Formula; Case; Method; Remark; Result
the reaction SiCl3I* → SiCl2I* + Cl* on Si-terminated PtSi(011) (axes b < a < c); -; RPBE//rev-vdW-DF2; further bonds break past the saddle; ETS relative to the gas-phase reactant 0.89 eV
interstitial H2 molecule in amorphous In-Ga-Zn oxide (In:Ga:Zn = 3:1:2); -; HSE06; "a learned potential made the glass; not checked against measurements"; "SD across sites bordering voids of the minimum one-step dissociation barrier of H2 to M–H and OH (charge state 0) 0.24 eV; standard deviation across sites next to voids of the minimum single-jump diffusion barrier of H2 (q = 0) 0.46 eV"
Si dangling bond with two Ge back bonds and one Si back bond near the interface between a HfO2/SiO2 stack and Si0.75Ge0.25(001) strained to the Si lattice constant; 0.6 Å into the Si0.75Ge0.25 from interface 4, the lower (001) face of Si0.75Ge0.25 against SiO2, total charge 0, reaction: Si• + HF → Si-F + H; r2SCAN+rVV10 + transition-state theory with a kT/h prefactor; "one path at one site in one model; a route with other bond changes is lower; the released atom ends up bonded, not free; not checked against measurements"; "log10 of the ZPE-corrected forward rate constant in s⁻¹ at 125 °C -3.8; log10 of the ZPE-corrected forward rate constant in s⁻¹ at 400 °C 3.3; common logarithm of the zero-point-corrected back-reaction rate in s⁻¹ at 125 °C -6.7; common logarithm of the zero-point-corrected back-reaction rate in s⁻¹ at 400 °C 1.5"
N at the [1-100](11-23) STGB in hcp Ru (tilt axis [1-100], boundary plane (11-23)); most stable interstitial site, solute coverage of 1 atom per 0.83 nm²; r2SCAN; this method missed its lab check; segregation energy relative to an interstitial site in bulk Ru (negative = favorable segregation) -1.55 eV
a-HfO2 with an OH site density of 6.7 sites/nm²; "reaction O-H* + HfCp2Me2 → O-Hf(C5H5)2Me* + CH4 (HfCp2Me2 = bis(cyclopentadienyl)dimethylhafnium) at a full inhibitor layer of aniline (bound by aniline + OH* → C6H6N* + H2O; 4.2 per nm²), less one molecule per cell,, surface cell area 1.19 nm²"; rev-vdW-DF2//r2SCAN+rVV10; "not checked against measurements; a surface atom is drawn up, over an unknown barrier; one patch of a glass that a learned potential made"; "adsorbed-product state energy with respect to the isolated reactants -0.40 eV; overall reaction energy, separated reactants to separated products -0.55 eV"
the gas-phase dissociative electron attachment e⁻ + RhF(OH) → Rh(OH) + F⁻; -; B2GP-PLYP-D3(BJ)//ωB97X-D3(BJ); not checked against measurements; 0 K thermochemical threshold energy 0.99 eV
amorphous In-Ga-Zn-O (In:Ga:Zn = 1:3:2); "Ga atom (neighbours O at 1.85, 1.88, 1.88 and 1.94 Å; nearest metal Ga at 2.89 Å; 2.43 Å from the defect) at interstitial H (charge 0; as H on metal; nearest metals Zn at 1.8 Å, Ga at 2.4 Å, Ga at 2.6 Å, Ga at 3.1 Å and Ga at 3.3 Å)"; LAK on r2SCAN geometries; "a learned potential made the glass; this form is never the stable one in HSE06"; "s contribution to the local spin moment in the PAW sphere -0.002 electrons; p-projected spin density integrated over the atomic PAW sphere -0.002 electrons; d-projected spin population within the atomic PAW sphere 0.003 electrons"
clean Mo(110); full inhibitor layer of 1,3-diisopropylimidazol-2-ylidene (bound by IiPr → C9H15N2* + ½ H2), surface cell area 1.54 nm², 2.0 molecules nm⁻²; rev-vdW-DF2//r2SCAN+rVV10; r2SCAN+rVV10 missed its lab check on layers' densities and losses; "average reaction energy per molecule -2.69 eV; reaction energy for returning the most weakly bound molecule to the layer -2.12 eV"
Cu2O(100) with 5.6 bridging OH per nm² (a model of copper's native oxide); "reaction BuSH → SBu* + H* (by S-H scission; BuSH = butanethiol), 1.43 nm² cell, gas at 10 Pa"; transition-state theory on HSE06-D3(BJ)//r2SCAN+rVV10; "r2SCAN+rVV10 missed its lab check on sticking probabilities; with estimated vibrations"; decadic logarithm of the rate coefficient in s⁻¹ for reaction out of the adsorbed state at 250 °C 6.1
ZrSiO4 in the amorphous state; reaction Si-O + H2O → Si-OH + H-O of one molecule with one Si-O bond, at one 1.64 Å bond picked for a low transition state, with the attacked Si bonded to 4 O, and the leaving O to 1 Si and 2 Zr at angles of 100° and 137° to the bond, with the molecule beside it, before it reacts; r2SCAN+rVV10; "a learned potential made the glass; other bonds change too"; "separation between the Si under attack and the departing O 1.63 Å; distance of the molecule's oxygen atom from the attacked silicon atom 3.26 Å; d(O_molecule–H_transferred) 0.99 Å; O···H distance (leaving atom to transferred atom) 3.65 Å"
wurtzite AlN with 16.7% Mg and 16.7% Hf on the cation sublattice; no applied stress, one SQS realization with cell contents Al32Mg8Hf8N48, uniformly poled (one domain); r2SCAN; not checked against measurements; "piezoelectric tensor element e33 2.27 C/m²; piezoelectric tensor element e31 -0.65 C/m²; piezoelectric tensor element e15 -0.27 C/m²; substrate-clamped piezoelectric coefficient (e31,f) -1.81 C/m²"
one In atom replacing one Si atom 0.5 Å under the Si-terminated (112) face of MoSi2 in its tetragonal form; -; rev-vdW-DF2; -; "height of the indium atom over the uppermost atoms of the pristine surface 0.15 Å; distance of In from the ideal lattice position 0.62 Å; distance from the indium atom to its nearest silicon neighbor 2.76 Å; distance from the indium atom to its nearest molybdenum neighbor 2.88 Å; QTAIM charge of In 0.25 e; max. host atom displacement 0.37 Å"
amorphous WO3 with an OH density of 4.1 nm⁻², as a model of native W oxide; butanal adsorbed, surface cell area 1.46 nm²; transition-state theory on optB88-vdW//r2SCAN+rVV10; "not checked against measurements; one patch of a glass that a learned potential made"; "Arrhenius activation energy Ea,des for desorption of the intact molecule, T = 250 °C 1.05 eV; log10 of the rate constant for non-dissociative desorption in s⁻¹ at 150 °C 4.7; log10 of the rate constant for non-dissociative desorption in s⁻¹ at 250 °C 7.2; log10 of the rate constant for non-dissociative desorption in s⁻¹ at 350 °C 8.8; log10 of the rate constant for non-dissociative desorption in s⁻¹ at 450 °C 9.9"
one He atom on free-standing monolayer h-BN with a six-atom hole (one ring) whose 6 rim atoms each carry one H; -; rev-vdW-DF2 on r2SCAN+rVV10 geometries; "r2SCAN+rVV10 missed its lab check on the few such cases measured; partly strain, at r2SCAN+rVV10's lattice constant"; "permeation TS energy (gas-phase reference) 0.47 eV; through-plane migration barrier (physisorbed state → TS) 0.49 eV"
SiO2 in the amorphous state; one CO molecule, guest in the most stable position of one cell, its centre 3.2 Å from the nearest atom of the empty glass, nearest guest–host pair C–O at 3.10 Å; PBE0-D3(BJ) on r2SCAN+rVV10 geometries; "not checked against measurements; a learned potential made the glass"; solution energy E_sol (gas-phase reference, negative = bound) -0.38 eV
normal Al-O bond near the interface of a-HfO2 on a-Al2O3; 0.3 Å into the amorphous Al2O3 from interface 2, total charge 0, reaction: among the atoms of Al-O + H2, a step that breaks H-H and forms Hf-H, Hf-H and O-H; RPBE; "one path at one site in one model; not checked against measurements"; total-energy change from initial to final state 1.12 eV